HSE06 on r2SCAN geometries gives an In atom (bonded to 5 O at 2.06 to 2.21 Å) in amorphous In-Zn oxide (In:Zn = 2:1) (defect-free, quenched sample 7) (remark: such values missed their lab check, which had only other elements; a learned potential made the glass; the sign means little, as η is near 1) a quadrupole coupling C_Q of ¹¹⁵In of -81 MHz.
HSE06 on r2SCAN geometries predicts that an In atom (with a share of the trapped electrons; neighbours O at 2.16, 2.19, 2.26, 2.29 and 2.35 Å; nearest metal In at 2.75 Å; 2.08 Å from the defect) at an O vacancy (charge 0; the missing O was bonded to 4 In; nearest metals In at 1.8 Å, In at 2.1 Å, In at 2.3 Å, In at 2.7 Å and Ga at 3.7 Å) in amorphous In-Ga oxide (In:Ga = 2:1) (remark: such values missed their lab check, which had only other elements; a learned potential made the glass) has a quadrupole coupling C_Q of ¹¹⁵In of -249 MHz and a field-gradient asymmetry η of 0.34.